Calculated properties

Zr2HfScP4 in P2/m, No. 10
functional: r²SCAN
quadrupole coupling size (Hf): 203 MHz
highest NQR line (Hf): 42.9 MHz

C20H14I2N4O2 in P-1
functional: r²SCAN+rVV10
quadrupole coupling size (I): 2243 MHz
highest NQR line (I): 673 MHz

Be2KH5 in C2, No. 5
functional: r²SCAN
quadrupole coupling size (Be): 0.607 MHz
highest NQR line (Be): 0.308 MHz

Zn3Ni in P63/mmc, No. 194
functional: r²SCAN
quadrupole coupling size (Zn): 3.88 MHz
highest NQR line (Zn): 1.13 MHz

Rb3NaU3S8 in R-3m
functional: r²SCAN+rVV10
quadrupole coupling size (Na): 1.09 MHz
highest NQR line (Na): 0.546 MHz

GaCd2RbO4 in I-42m, No. 121
functional: r²SCAN
quadrupole coupling size (O): 5.08 MHz
highest NQR line (O): 1.52 MHz

Cs2CuICl6 in I4/mmm
functional: r²SCAN+rVV10
quadrupole coupling size (Cu): 49.0 MHz
highest NQR line (Cu): 24.5 MHz
field gradient Vzz (I): 149 ×10²¹ V/m²
field gradient's asymmetry (I): 0.00
quadrupole coupling size (I): 2485 MHz
highest NQR line (I): 746 MHz

ReSrRa2O6 in R-3, No. 148
functional: r²SCAN
quadrupole coupling size (O): 0.897 MHz
highest NQR line (O): 0.246 MHz

LiLa(CN2)2 in P21/m
functional: r²SCAN
quadrupole coupling size (La): 61.3 MHz
highest NQR line (La): 13.0 MHz

TiInMnSe3 in P21/m, No. 11
functional: r²SCAN
quadrupole coupling size (In): 51.7 MHz
highest NQR line (In): 8.25 MHz
field gradient Vzz (Ti): 3.54 ×10²¹ V/m²
field gradient's asymmetry (Ti): 0.63
quadrupole coupling size (Ti): 21.2 MHz
highest NQR line (Ti): 4.34 MHz

CrLiP2Se6 in C2, No. 5
functional: r²SCAN+rVV10
quadrupole coupling size (Cr): 1.28 MHz
highest NQR line (Cr): 0.663 MHz
field gradient Vzz (P): -0.142 ×10²¹ V/m²
field gradient's asymmetry (P): 0.93

LiMnBO3 in P-6
functional: r²SCAN+U
quadrupole coupling size (Mn): 17.1 MHz
highest NQR line (Mn): 4.78 MHz

Mo2GdCsO8 in P2/c, No. 13
functional: r²SCAN
quadrupole coupling size (Gd): 394 MHz
highest NQR line (Gd): 197 MHz
field gradient Vzz (Mo): -7.75 ×10²¹ V/m²
field gradient's asymmetry (Mo): 0.39
quadrupole coupling size (Mo): 4.12 MHz
highest NQR line (Mo): 1.20 MHz

KCuAlF6 in Pnma
functional: r²SCAN+U
quadrupole coupling size (Cu): 143 MHz
highest NQR line (Cu): 72.5 MHz
field gradient Vzz (Al): 1.51 ×10²¹ V/m²
field gradient's asymmetry (Al): 0.20
quadrupole coupling size (Al): 5.34 MHz
highest NQR line (Al): 1.59 MHz

ThPdIn in P-62m
functional: r²SCAN
quadrupole coupling size (In): 119 MHz
highest NQR line (In): 19.7 MHz

GaSbTe3 in P21/m, No. 11
functional: r²SCAN+rVV10
quadrupole coupling size (Sb): 30.2 MHz
highest NQR line (Sb): 7.99 MHz

SrCs2BrCl3 in Immm, No. 71
functional: r²SCAN+rVV10
quadrupole coupling size (Sr): 17.2 MHz
highest NQR line (Sr): 2.78 MHz
field gradient Vzz (Br): -2.44 ×10²¹ V/m²
field gradient's asymmetry (Br): 0.92
quadrupole coupling size (Br): 18.2 MHz
highest NQR line (Br): 10.3 MHz

CuSrBaGe in R3m, No. 160
functional: r²SCAN+rVV10
quadrupole coupling size (Sr): 11.0 MHz
highest NQR line (Sr): 1.83 MHz
field gradient Vzz (Cu): 8.80 ×10²¹ V/m²
field gradient's asymmetry (Cu): 0.00
quadrupole coupling size (Cu): 46.8 MHz
highest NQR line (Cu): 23.4 MHz

GaZnPd6Ba2 in C2/m, No. 12
functional: r²SCAN
quadrupole coupling size (Zn): 26.3 MHz
highest NQR line (Zn): 7.85 MHz
field gradient Vzz (Ga): -11.8 ×10²¹ V/m²
field gradient's asymmetry (Ga): 0.00
quadrupole coupling size (Ga): 48.6 MHz
highest NQR line (Ga): 24.3 MHz

MoNb2B6 in P6/mmm, No. 191
functional: r²SCAN
quadrupole coupling size (Mo): 0.958 MHz
highest NQR line (Mo): 0.287 MHz
field gradient Vzz (B): -0.27 ×10²¹ V/m²
field gradient's asymmetry (B): 0.62
quadrupole coupling size (B): 0.266 MHz
highest NQR line (B): 0.141 MHz

GaAcLa2N4 in Cmcm, No. 63
functional: r²SCAN
quadrupole coupling size (Ga): 36.1 MHz
highest NQR line (Ga): 19.3 MHz
field gradient Vzz (Ac): 10.2 ×10²¹ V/m²
field gradient's asymmetry (Ac): 0.53

Sc3Mg2Pd2 in C2/m
functional: r²SCAN
quadrupole coupling size (Pd): 140 MHz
highest NQR line (Pd): 38.8 MHz

C10H10Br2HgN6O2 in P-1, No. 2
functional: r²SCAN+rVV10
quadrupole coupling size (Br): 235 MHz
highest NQR line (Br): 122 MHz

Sr4N2Br in R-3m, No. 166
functional: r²SCAN+rVV10
quadrupole coupling size (Br): 54.7 MHz
highest NQR line (Br): 27.3 MHz

Rh2MnSc in P4/mmm, No. 123
functional: r²SCAN
quadrupole coupling size (Mn): 3.71 MHz
highest NQR line (Mn): 1.11 MHz
field gradient Vzz (Rh): 0.80 ×10²¹ V/m²
field gradient's asymmetry (Rh): 0.00

ZnScInS3 in Cmcm
functional: r²SCAN
quadrupole coupling size (Sc): 12.7 MHz
highest NQR line (Sc): 2.73 MHz
field gradient Vzz (In): -1.45 ×10²¹ V/m²
field gradient's asymmetry (In): 0.83
quadrupole coupling size (In): 27.1 MHz
highest NQR line (In): 4.26 MHz

HfPtZn2 in Cmcm
functional: r²SCAN
quadrupole coupling size (Zn): 9.12 MHz
highest NQR line (Zn): 2.52 MHz

CsZr2As3O12 in R-3c, No. 167
functional: r²SCAN
quadrupole coupling size (Zr): 11.3 MHz
highest NQR line (Zr): 3.40 MHz
field gradient Vzz (As): -1.93 ×10²¹ V/m²
field gradient's asymmetry (As): 0.20
quadrupole coupling size (As): 14.5 MHz
highest NQR line (As): 7.29 MHz

VMg30CuO32 in Pmmm, No. 47
functional: r²SCAN+U
quadrupole coupling size (V): 9.39 MHz
highest NQR line (V): 1.87 MHz

PdRbCsS2 in Imm2, No. 44
functional: r²SCAN+rVV10
quadrupole coupling size (Rb): 15.4 MHz
highest NQR line (Rb): 8.20 MHz
field gradient Vzz (S): -9.98 ×10²¹ V/m²
field gradient's asymmetry (S): 0.35
quadrupole coupling size (S): 16.8 MHz
highest NQR line (S): 8.54 MHz

Na3Sc3SnSe8 in R-3m
functional: r²SCAN+rVV10
quadrupole coupling size (Sc): 1.39 MHz
highest NQR line (Sc): 0.289 MHz
field gradient Vzz (Sn): -2.16 ×10²¹ V/m²
field gradient's asymmetry (Sn): 0.00

Ga3PtCa3Si2 in P-62m, No. 189
functional: r²SCAN
quadrupole coupling size (Ga): 25.0 MHz
highest NQR line (Ga): 12.6 MHz
field gradient Vzz (Si): -6.03 ×10²¹ V/m²
field gradient's asymmetry (Si): 0.00